the aqueous cleavage of the Si-O bond of Si(CH2OH)(OH)2-OSiH3 (a cluster model of a low-k film or a silane's monolayer) by acid hydrolysis with H3O⁺, 3 further explicit waters, etchant at 1 mol/L, associative path by ωB97M-V/C-PCM//B3LYP-D4 (remark: this method missed its lab check; in ωB97M-V/SMD it lies below a neighboring minimum, so is no barrier from that side; probably too high, as the hydronium must stay beside the bond) → free energy of activation from the separated reactants to the first transition state at 25 °C (Si–O bond formation with 2 hydrogen transfers) 74.0 kJ mol⁻¹, G(TS2) − G(separated reactants) for Si–O bond breaking with H transfer at 25 °C 73.8 kJ mol⁻¹
c-BN, Be–C complex (Be_B–C_N), ground-state configuration in each charge state by r2SCAN (remark: the pair may not be bound; not checked against measurements) → one third of the trace of the isotropic elastic dipole tensor, Tr(P)/3, in the -2 charge state with the Fermi energy at the valence-band edge (positive if the defect expands the lattice) 13.3 eV
the gas-phase dissociation Rh(iPr-amd)(C2H4)⁻ → Rh(C2H4)⁻ + iPr-amd, iPr-amd: N,N'-diisopropylacetamidinato by ωB97M-V//ωB97X-D3(BJ) (remark: not checked against measurements; spin-contaminated) → fragmentation energy at 0 K 3.75 eV
wurtzite AlN in P63mc, Ge on Al's site next to Mg on Al's site, charge -1, spin 1/2, about C1 symmetry, nucleus: Al with 4 N at 1.84 to 1.90 Å, 3.22 Å from the atom with the most spin by HSE06 (remark: this charge is never the stable one) → ²⁷Al nuclear quadrupole coupling constant (NQCC) -4.56 MHz, nuclear quadrupole coupling asymmetry η 0.51, net spin within the atom's Voronoi cell 0.015 electrons, PAW-sphere s spin population of the atom 0.002 electrons, integrated p spin density inside the atomic PAW sphere 0.004 electrons, d-projected spin magnetization within the atom's PAW sphere 0.002 electrons
(110) surface of molybdenum with a 2×1 superstructure of oxygen in threefold hollows at half-monolayer coverage, N atom (in C8H21N2Si; bonded to H, C and Si; donating an H bond to O) of reacted SiH2(NHtBu)2 (split into C8H21N2Si (on O) and H (on Mo)), at a coverage of 0.55/nm² by PBEsol ΔSCF on r²SCAN+rVV10 geometries (remark: not checked against measurements; other products may be lower) → core-level N 1s binding-energy shift (relative to N bonded to H, C and Si in gaseous SiH2(NHtBu)2, after adding the adsorbate-free surface's work function) 0.13 eV
β-Si3N4(0001) slab capped with 6.0 NH2/nm² and 6.0 NH/nm², etch step (*N)2SiF2 + HCl(g) + NH3(g) → (*N)SiClF2 + *NH + NH3(g) (HCl breaking the Si-N back bond, with NH3 as the proton's relay; once the site has reacted with 1 HF; the site also has a dative bond to *NH2), 1.50 nm² surface cell by transition-state theory on HSE06-D3(BJ)//r²SCAN+rVV10 (remark: r2SCAN+rVV10 missed its lab check on barriers; a higher saddle may lie on the way; other bonds change too; the saddle covers only a later part of the step) → log10(k/s⁻¹) for barrier crossing from the adsorbed state at 25 °C -35.6, log10(k/s⁻¹) for barrier crossing from the adsorbed state at 250 °C -15.6, log10(k/s⁻¹) for barrier crossing from the adsorbed state at 600 °C -4.9
dissociation of adsorbed Rh(cyclo[CCHCHCHCH])(CH2CHCHCH2) into Rh(CH2CHCHCH2)* and cyclo[CCHCHCHCH]* on Rh(100) by rev-vdW-DF2 (remark: this method puts whole depositions too far uphill; an adsorbate's ring lies on the surface, and has nearly left its metal) → reaction energy relative to isolated adsorbed species, without coadsorbate interactions 0.72 eV
hydroxylated monoclinic HfO2(-111) surface (2.3 terminal OH/nm², 2.3 bridging OH/nm²), C atom (bonded to 2 H, N and C; one of 4 alike) of intact adsorbed SiH2(NEt2)2, at a coverage of 0.57/nm² by r²SCAN ΔSCF on r²SCAN+rVV10 geometries (remark: not checked against measurements) → C 1s core-level shift (CLS) vs. gas-phase BDEAS C bonded to 2 H, N and C -0.99 eV, initial-state part of the C 1s shift (relative to C bonded to 2 H, N and C in gaseous SiH2(NEt2)2) 0.14 eV, final-state (screening) part of the C 1s shift (relative to C bonded to 2 H, N and C in gaseous SiH2(NEt2)2) -1.13 eV